{"compound": "CH₃C(CH₂)CH₃(ads) on Ir(111)", "method": "rev-vdW-DF2", "nearest-neighbour C_ads–Ir_surf distance [Å]": 2.14, "maximum C-C bond length within the adsorbate [Å]": 1.53}
{"compound": "EtCpH adsorbed on Al/Ir-terminated IrAl(110)", "system": "EtCpH: 1-ethylcyclopentadiene", "method": "rev-vdW-DF2", "nearest-neighbour C_ads–Ir_surf distance [Å]": 2.20, "maximum C-C bond length within the adsorbate [Å]": 1.53}